Simulation summary

* ZrTa2NbN4 (P-6m2), (11-20) surface plane, 6.0 Å slab: GGA-PBEsol surface energy 2.75 J/m^2
* CsICl6 (R-3m): r²SCAN+SOC electron effective mass 1.13 m_e
* AgSn2 (I4/mmm), C_i^0 defect, simulation box of 27 atoms: r²SCAN+SOC average DOS within approximately ±0.4 eV of the Fermi level 0.382 states/eV per atom
* Hf8C4N3 (C2/m), Nb substituting for Hf (next to 4 C and 1 N), 1 in 16: BEEF-vdW average DOS within approximately ±0.4 eV of the Fermi level 0.245 states/eV per atom
* Sr2InNbO6 (P21/c), (010) surface plane, 8.6 Å slab: r²SCAN CBM depth below vacuum 3.11 eV
* Ru2PtGa3, (010)-cut slab, ~13 Å thick ({110} of the parent cubic lattice), outermost Ru replaced by Cu: r²SCAN E_vac − E_F 4.87 eV
* GdRu4Sn6 (I-42m), (001) surface plane, 9.8 Å slab: r²SCAN E_vac − E_F 4.77 eV
* Hf3Pd2NiGaAl2, (010) film, about 12 Å thick ({10-10} on the underlying hexagonal axes), with Cu for the outermost Pd: r²SCAN E_vac − E_F 4.02 eV